Simulation summary

Q: What does PBEsol give for Sn2SiGeO8 [Imm2]?
A: The atomic volume is 10.4 A^3/atom.

Task: estimate the rSCAN result for NiReSb [F-43m].
Answer: atomic volume 16.6 A^3/atom

Q: What does PBE+D3(BJ) give for Mo4S4SeTe3 [Cm] (+0.8% (100) biaxial strain)?
A: The atomic volume is 20.4 A^3/atom.

Task: estimate the EAM (force field) result for Fe4NiCo3 [Im-3m] (-3% strain applied along the [001] axis).
Answer: atomic volume 11.4 A^3/atom